Simulation summary

Formula  Space group  System  Method  Remark  Surface energy [J/m²]
Pd3AuBi2Sb6  R-3  (0001) surface, 7.4 Å film  r2SCAN  -  0.8
monoclinic NbVC(010)  No. 12  9.0 Å film  HSE06  doubtful: it includes the strain energy of another functional's geometry  3.2
tetragonal SrAuZn₃(100)  No. 107  6.4 Å film  HISS  doubtful: it includes the strain energy of another functional's geometry  0.8
cubic SrLaAuGe(110)  No. 216  7.9 Å film  BEEF-vdW  doubtful: it includes the strain energy of another functional's geometry  0.7
AuInSb  P3m1  (11-20) surface, 8.1 Å film  HSE06  doubtful: it includes the strain energy of another functional's geometry  0.5
orthorhombic SnSi₃C₂Ge₂(110)  No. 42  4.9 Å film  HSE06  doubtful: it includes the strain energy of another functional's geometry  0.5
tetragonal Sr₂Sb₂Te(101)  No. 139  12.5 Å film  HISS  doubtful: it includes the strain energy of another functional's geometry  0.3
monoclinic Fe₂Ir(110)  No. 12  5.3 Å film  r2SCAN  -  2.8